Simulation summary

compound	space group	system	method	remark	50% accumulation frequency of the lattice thermal conductivity [THz]	Λph at 50% cumulative κph [nm]
4H-SiC	P63mc	interstitial Fe, 4H polytype, neutral, 2 unpaired electrons, 1e20 defects/cm³, 300 K, relaxation-time approximation	PBEsol (partly with r2SCAN force constants) + T-matrix and Boltzmann transport	the same calculation in r2SCAN missed its lab check; leaves out scattering by the defect's spin or reorientation; from a small supercell, whose images affect the defect strongly; rough, as its distortion may be an artifact of one k-point	2.3	1700